Simulation summary

We ran MACE-MPA-0 (machine-learned potential) on Al4KO6I (P6/mmm) and found that its lowest optical phonon at the zone centre (negative if imaginary) is -60.92 cm⁻¹.
When hexagonal MgCsCl3 ((0001) biaxial strain, ε∥ = -4.5%, ε⊥ = 0) is calculated with PET-OMAD-S (machine-learned potential), the lowest optical phonon at the zone centre (negative if imaginary) is 37.45 cm⁻¹.
We ran DFT-PBEsol on SC16 GaAs (Pa-3) (at a pressure of 1 GPa) (remark: doubtful) and found that its lowest optical phonon at the zone centre (negative if imaginary) is 62.15 cm⁻¹.
When HfSnO4 (Cmmm) (-1.5% uniaxial strain along [010], other dimensions held) is calculated with PET-MAD-S 1.6 (machine-learned potential), the lowest optical phonon at the zone centre (negative if imaginary) is 106.5 cm⁻¹.
We ran DFT-PBE on wurtzite InAs (P63mc) (+1% (0001) biaxial strain) and found that its lowest optical phonon at the zone centre (negative if imaginary) is 40.53 cm⁻¹.
We ran Stillinger-Weber (force field) on Cd6Se5Te (Cm) and found that its lowest optical phonon at the zone centre (negative if imaginary) is 55.47 cm⁻¹.
When ordered InAs0.5Sb0.5 (P-4m2) is calculated with PBE+D4, the lowest optical phonon at the zone centre (negative if imaginary) is 38.69 cm⁻¹.
We ran rVV10 on SnSbBr (P3m1) (remark: doubtful: it relaxed to a cell whose proportions differ from the given one's by over 8%) and found that its lowest optical phonon at the zone centre (negative if imaginary) is 37.94 cm⁻¹.
When SiC2 (P-3m1) (-1% (0001) biaxial strain) is calculated with non-SCC DFTB (tight binding), the lowest optical phonon at the zone centre (negative if imaginary) is 227.2 cm⁻¹.
We ran GFN1-xTB (tight binding) on Cu3IBr2 (P-3m1) and found that its lowest optical phonon at the zone centre (negative if imaginary) is 48.18 cm⁻¹.
When Ga3B2P5 (R3m) is calculated with PET-OMAD-S (machine-learned potential), the lowest optical phonon at the zone centre (negative if imaginary) is 63.04 cm⁻¹.
We ran PW91 on ordered K0.5Li0.5Te (P63/mmc) and found that its lowest optical phonon at the zone centre (negative if imaginary) is -35.72 cm⁻¹.
When AlSc2YN4 (I-4m2) is calculated with PET-MAD-S 1.6 (machine-learned potential), the lowest optical phonon at the zone centre (negative if imaginary) is -225.2 cm⁻¹.
When GaNi2EuSi (I4mm) is calculated with PET-OMat-S (machine-learned potential), the lowest optical phonon at the zone centre (negative if imaginary) is 101.3 cm⁻¹.
We ran DFT-PBEsol on sinoite (Si2N2O) (-1.2% (010) biaxial strain) and found that its lowest optical phonon at the zone centre (negative if imaginary) is 185.4 cm⁻¹, its mean electronic relative permittivity is 3.402 and its long-wavelength refractive index (mean over directions) is 1.844. Experiment gives unstrained Si2N2O (sinoite, Cmc21) a refractive index of 1.85 (at 589 nm, greatest principal value).
When LiAg2CuSe2 (P-6m2) is calculated with PET-OMAD-S (machine-learned potential), the lowest optical phonon at the zone centre (negative if imaginary) is -73.93 cm⁻¹.
We ran PBE+D3(BJ) on ordered W0.5Mo0.5S0.75Se1.25 (P3m1) (at a pressure of 8 GPa) and found that its lowest optical phonon at the zone centre (negative if imaginary) is 30.81 cm⁻¹ and its mean electronic relative permittivity is 15.02.
When PtFeGd (Imma) is calculated with PET-OMat-S (machine-learned potential), the lowest optical phonon at the zone centre (negative if imaginary) is 85.81 cm⁻¹.
When In4N3P (P-43m) is calculated with DFT-PBEsol, the lowest optical phonon at the zone centre (negative if imaginary) is 92.70 cm⁻¹.
We ran PET-OMat-S (machine-learned potential) on hcp Zn (P63/mmc) (-1% uniaxial strain along [0001]) (remark: doubtful: it relaxed to a cell whose proportions differ from the given one's by over 8%) and found that its lowest optical phonon at the zone centre (negative if imaginary) is 67.99 cm⁻¹.
When NbVLi2S6 (R3) is calculated with SevenNet-l3i5 (machine-learned potential), the lowest optical phonon at the zone centre (negative if imaginary) is 79.29 cm⁻¹.
We ran MACE-MPA-0 (machine-learned potential) on MgCdZn2O4 (Pmm2) and found that its lowest optical phonon at the zone centre (negative if imaginary) is 72.89 cm⁻¹.
We ran GFN1-xTB (tight binding) on Zr2SeS (Imm2) and found that its lowest optical phonon at the zone centre (negative if imaginary) is 65.99 cm⁻¹.
When Sn2CGe (P-4m2) (at a pressure of 2 GPa) is calculated with PET-OMat-S (machine-learned potential), the lowest optical phonon at the zone centre (negative if imaginary) is 77.61 cm⁻¹.